Calculated properties

Calculations on YZn2 in Imma with r²SCAN yield a volume of 19.7 Å³/atom.

Calculations on Sc$_{2}$CsOTeSe in P4mm with r²SCAN yield a formation energy of -2.18 eV/atom.

Calculations on the (001) surface of Cs3Li2GeAsP2 in C2/m with band alignment in G0W0 (on r2SCAN's bands) yield an ionisation energy by G0W0 of 2.25 eV and an electron affinity by G0W0 at the most stable face of 0.14 eV.

With HSE, we obtain for lanthanum aluminum oxide (La$_{4}$Al$_{6}$O$_{15}$) in C2/c a formation energy of -3.29 eV/atom.